Computed values

## Pd5Te [Cmmm, No. 65]
r²SCAN results
states at Fermi level with spin-orbit coupling: 0.62 per eV per atom

## TaNTe [R-3m, No. 166]
r2SCAN+rVV10 results
shear modulus: 28.4 GPa
Young's modulus: 74.3 GPa
Poisson ratio: 0.31
density: 9.54 g/cm³
hydrostatic bulk modulus: 47.2 GPa
universal anisotropy index: 4.7

## Mn2Co [Cmcm, No. 63]
r²SCAN results
nearest neighbours (Mn–Co): 2.49 Å

## Cs3PmV2O8 [P-3m1, No. 164]
r²SCAN results
nearest neighbours (V–O): 1.66 Å
nearest neighbours (Pm–O): 2.35 Å
nearest neighbours (Cs–O): 2.91 Å

## Y13Mg2 [P-1, No. 2]
r²SCAN results
bulk modulus: 40 GPa

## CsSn3Cl8 [Cm, No. 8]
r2SCAN+rVV10 results
volume: 33.3 Å³ per atom

## C15H14F2O3S [P-1]
r2SCAN+rVV10 results
distance to the next valence band: 0.07 eV

## NaAgBe2F6 [C2/c, No. 15]
r²SCAN results
mean Bader basin volume (Na): 7.6 Å³
mean Bader basin volume (Ag): 19.1 Å³
mean Bader basin volume (Be): 1.3 Å³
mean Bader basin volume (F): 14.5 Å³